First-principles data

At the DFT-r2SCAN level, Hf3Si3N8 (Imm2) (remark: doubtful) shows a ΔE_f of -1.31 eV/atom.